crystal	symmetry	method	compression modulus [GPa]
ZrPd5Al4	P4/mmm, no. 123	r2SCAN	165
PrMnB4	Pbam	r2SCAN	164
NiPt2	I4/mmm, no. 139	r2SCAN	247
LuFe4Al8	I4/mmm, no. 139	r2SCAN	122
PdRhTeO6	P-31c, no. 163	r2SCAN	153
VSiO3	C2/c	r2SCAN+U	148
Pd3RhTe6	R3, no. 146	r2SCAN	84
CaMnAl9	P63/mmc, no. 194	r2SCAN	75
Co5Rh	C2/m, no. 12	r2SCAN	210
Y2TiRuSi2	P-4m2, no. 115	r2SCAN	105
MnPd9Zn2	P4/mmm, no. 123	r2SCAN	167
Ti4RuRh3	P4/mmm, no. 123	r2SCAN	211
TiNbPdCu	P4mm, no. 99	r2SCAN	175
Hf2CuZn16	R3m, no. 160	r2SCAN	115
GdRh3B2	P6/mmm, no. 191	r2SCAN	218
Na2HfSi2O7	P-1, no. 2	r2SCAN	61